{"compound": "Ta-Mo compound Ta7Mo", "space_group": "R-3m", "system": "+2.4% axial strain in the [1-100] direction", "method": "SCAN+rVV10", "average DOS within approximately ±0.2 eV of the Fermi level [states/eV per atom]": 1.155}
{"compound": "SbSeCl", "space_group": "Cm", "method": "r2SCAN+D3(BJ)", "remark": "doubtful: it includes the strain energy of another functional's geometry", "E_f [eV/atom]": -0.58}